Computed values

Within PBEsol on r2SCAN+rVV10 geometries, a free-standing Hf₀.₅Zr₀.₅O₂ slab (parent phase: monoclinic P21/c, orientation: (010), cation layers: 6) (Hf planes alternating with Zr planes, H₂O coverage: 1 per 27 Å² cell on each face) (remark: not checked against measurements) is found to have an energy with respect to the bulk monoclinic (P21/c) phase and isolated H₂O at 0 K of 164.8 meV per cation.
Within LDA on r2SCAN+rVV10 geometries, an isolated slab with 8 metal-atom layers built from bulk ferroelectric Pca21 ZrO₂ in the (110) orientation (polar axis: c, adsorbed H₂O: 3 per face, cell area: 37 Å²) (remark: not checked against measurements) is found to have an energy with respect to the bulk monoclinic (P21/c) phase and isolated H₂O at 0 K of -164.4 meV per cation and a polymorph energy of the bulk from which the slab was cut, measured from the monoclinic (P21/c) bulk of 40.1 meV per cation.
a free-standing (101) slab of tetragonal (P42/nmc) HfO₂ with 6 cation layers (indexing cell 3.6 Å × 3.6 Å × 5.2 Å, H₂O uptake of 2 per 45 Å² per side) was studied in r2SCAN on r2SCAN+rVV10 geometries (remark: not checked against measurements), where its energy with respect to the bulk monoclinic (P21/c) phase and isolated H₂O at 0 K equals 204.5 meV per cation and its polymorph energy of the bulk from which the slab was cut, measured from the monoclinic (P21/c) bulk equals 147.5 meV per cation.